Simulation summary

YMn₂Ge₂ (yttrium manganese germanide) in I4/mmm
functional: PBEsol+DMFT
long-time d-shell moment in the paramagnet (maximum over sites): 2.203 μB
largest unscreened (instantaneous) d-shell local moment: 2.779 μB

Pt8NiPd in P4/m, +1.6% biaxial strain in the (001) plane, other dimensions held
functional: r2SCAN
mean in-plane stress (negative in compression): 7.660 GPa

AgGa₄AlS₈ (silver gallium aluminum sulfide) in P4̄2m
functional: PBEsol
average volume per atom: 21.1 A^3/atom

CdO (cadmium oxide) in R3m
functional: MACE-MPA-0 (machine-learned potential)
lowest zone-centre optic mode frequency (negative when imaginary): 34.01 1/cm

intermetallic V₂Al in I4/mmm
functional: OFR2
average volume per atom: 13.9 A^3/atom

Fe3GaSi2 in P6/mmm, +1.6% biaxial strain in the (0001) plane
functional: LDA
electronic DOS in a window of about ±0.4 eV centered on the Fermi energy: 0.627 states/eV per atom
largest atomic spin magnetic moment: 1.449 μB

HfSnO₄ (hafnium tin oxide) in Cmmm, under an applied pressure of 6 GPa
functional: PBEsol
average volume per atom: 12.0 A^3/atom

Sr₂AlTaO₆ (strontium aluminum tantalum oxide) in R3̄
functional: PBEsol
lowest zone-centre optic mode frequency (negative when imaginary): -41.08 1/cm
average ε_∞: 4.386
directionally averaged long-wavelength refractive index: 2.094
optical anisotropy Δn (n_e − n_o): -0.001

intermetallic HfZn₃Ga₃ in R3̄m
functional: WC
remark: doubtful: it includes the strain energy of another functional's geometry
formation energy per atom: -0.19 eV/atom

intermetallic NbAgCo₃Ni in R3m, +0.75% (0001) biaxial strain
functional: r2SCAN
lowest zone-centre optic mode frequency (negative when imaginary): 119.5 1/cm

Ca₅STe₄ in I4̄m2
functional: PET-OMAD-S (machine-learned potential)
remark: without LO-TO splitting
highest-frequency Γ mode without LO–TO splitting: 324 1/cm

Sc3CoIn2 in P4/mmm, -1.2% biaxial strain in the (110) plane
functional: PBEsol+SOC
net magnetic moment μ: 0.06 μ_B/atom

Ni2AuIn in P4/mmm
functional: r2SCAN
polarization-averaged intraband plasma energy: 3.556 eV
basal-plane Drude plasma energy ħω_p: 3.174 eV
free-carrier plasma energy in the c direction: 4.217 eV
directionally averaged resistivity–mean free path product: 22.51 10⁻¹⁶ Ω m²
basal-plane resistivity scaling figure of merit (ρ_0λ): 26.51 10⁻¹⁶ Ω m²
ρ_0 × λ (∥ c): 17.30 10⁻¹⁶ Ω m²

Sc3SeS2 in Cmcm
functional: r2SCAN+rVV10
electronic DOS in a window of about ±0.4 eV centered on the Fermi energy: 0.603 states/eV per atom

V2Mo3 in R-3m
functional: MACE-MPA-0 (machine-learned potential)
average volume per atom: 14.8 A^3/atom

CdMg₂Se₂Te in Cmc2₁, uniaxial [100] strain of -3%
functional: PBEsol
average volume per atom: 28.5 A^3/atom